First-principles data

We ran LAK on Lu4NiGa12 in Im-3m (r2SCAN structure) and found that its ballistic conductance per area (across the (001) plane) is 0.234 ×10¹⁵ S/m², its ballistic conductance per area (across the (110) plane) is 0.234 ×10¹⁵ S/m² and its ballistic conductance per area (across the (111) plane) is 0.239 ×10¹⁵ S/m².

When the conversion of CH₃C(O)OOH and SiHF(SiH₃)₂ to CH₃COOH and SiHF(SiH₃)(OSiH₃) in an aqueous medium (undissociated molecules at 1 mol/L in pure water, no explicit solvent) is calculated with DLPNO-CCSD(T)/CBS//B3LYP-D4 plus ωB97M-V/SMD solvation (remark: checked against only a few measurements), the Gibbs energy of reaction at 25 °C is -537.8 kJ/mol.

When the reaction O-H* + HfCp2Me2 → O-Hf(C5H5)Me2* + CpH (HfCp2Me2 = bis(cyclopentadienyl)dimethylhafnium) at a full inhibitor layer of acetylacetone (enol) (bound by Hacac + OH* → C5H7O2* + H2O; 3.3 per nm²) on amorphous HfO2 with 6.7 OH per nm² (1.19 nm² cell, gas at 10 Pa) is calculated with transition-state theory on HSE06-D3(BJ)//r2SCAN+rVV10 (remark: not checked against measurements; from a constrained structure, not a true saddle; one patch of a glass that a learned potential made; the final products' energy is unknown; with estimated vibrations), the log10 of the net rate per site in s⁻¹, ignoring competing reactions (150 °C) is -45.3, the log10 of the net rate per site in s⁻¹, ignoring competing reactions (250 °C) is -37.2 and the log10 of the net rate per site in s⁻¹, ignoring competing reactions (350 °C) is -31.6.

We ran rev-vdW-DF2 on surface-bound Ru(c-C(CHCH₃)CHCHCHCH) on Ru (0001) and found that its shortest bond from adsorbate Ru to surface Ru is 2.29 Å, its shortest bond from adsorbate C to surface Ru is 2.12 Å, its longest C-C bond length within the adsorbate is 1.51 Å, its Ru-C bond length within the adsorbate is 2.06 Å and its C-H bond length within the adsorbate is 1.15 Å.

We ran PBEsol on rescaled r2SCAN geometries on a freestanding 1.17-nm-thick (001)-oriented thin film of MoSi₂ in #139 (9 atomic layers, both faces Si-terminated and cut 1.29 Å above the next Mo layer, with 9.7 H atoms/nm² adsorbed in an ordered layer on the top face) (remark: not checked against measurements) and found that its adsorption energy per H atom (against ½ H2, negative if bound, without zero-point energy) is -0.57 eV.

When an O atom (bonded to 1 In, 2 Ga and 1 Zn; 3.80 Å from the defect) at an O vacancy (charge 0; the missing O was bonded to 3 In; nearest metals In at 1.7 Å, In at 2.1 Å, In at 2.4 Å, Ga at 2.9 Å and Ga at 3.5 Å) in InGaZnO₄ (amorphous, quench rate = 3 K/ps) is calculated with r²SCAN (remark: not checked against measurements; a learned potential made the glass; with the core hole its sign may differ), the initial-state O 1s binding-energy shift (relative to its element's mean in the defect-free film) is 0.60 eV and the initial-state O 1s binding-energy shift (relative to the same atom without the defect) is 0.13 eV.

When the reaction Si3H8* → SiH3SiHSiH3* + H* on Ru/Si-terminated CsCl-type RuSi(110) is calculated with rev-vdW-DF2 (remark: not checked against measurements; an adsorbate has partly split; a bond is so stretched that an adsorbate may be little more than its pieces), the reaction energy (each species adsorbed separately) is 0.35 eV.

When the reaction Hf(MeCp)2Me(OMe) → Hf(MeCp)2(OMe)* + Me* (Hf(MeCp)2Me(OMe) = methoxo(methyl)bis(methylcyclopentadienyl)hafnium) at a full inhibitor layer of acetylacetone (enol) (bound by Hacac → C5H7O2* + ½ H2; 2.7 per nm²), less one molecule per cell, on bare Cu(111) slab (1.48 nm² cell, gas at 10 Pa) is calculated with transition-state theory on rev-vdW-DF2//r2SCAN+rVV10 (remark: not checked against measurements; a lower path may exist; from a constrained structure, not a true saddle; the inhibitors move aside, over an unknown barrier; the product can fall back, so it assumes a further step that takes 1 s; with estimated vibrations), the log10 of the net rate per site in s⁻¹, ignoring competing reactions (150 °C) is -13.4, the log10 of the net rate per site in s⁻¹, ignoring competing reactions (250 °C) is -13.8 and the log10 of the net rate per site in s⁻¹, ignoring competing reactions (350 °C) is -14.0.

We ran r2SCAN on r2SCAN+rVV10 geometries on a C atom (in CH3; bonded to 3 H, and to Si of the surface) of reacted InMe3 (split into C2H6ClIn (with Cl from the slab, with no bond to the surface) and CH3 (on Si)) on Si(111), with one Cl on each top Si atom (coverage 0.87 per nm²) (remark: other products may be lower) and found that its Bader charge of C (ground state) is -0.77 e, its Bader charge of C (with the core hole, counting its charge) is -1.46 e and its adsorbate's gain of Bader electrons with the core hole (which overstates the charge transfer) is 0.30.

When two H at a single O vacancy site in amorphous In Ga Zn oxide with In, Ga and Zn in the atomic ratio 10:1:1 is calculated with DD-PBE0 (remark: a learned potential made the glass; not checked against measurements), the standard deviation over sites of the transition level (+2/0) is 0.17 eV and the standard deviation over sites of the transition level (+2/0, after any downhill hop at each charge) is 0.25 eV.

When gaseous AlH(OMe)2⁻ (doublet, anion of: hydridodimethoxoaluminium) is calculated with ωB97X-D3(BJ) (remark: the ion is at best metastable), the zero-point energy is 2.419 eV.

We ran rev-vdW-DF2 on the reaction AlH3F* → AlH3* + F* on W(110) (remark: this method puts whole depositions too far uphill) and found that its reaction energy (each species adsorbed separately) is 0.96 eV.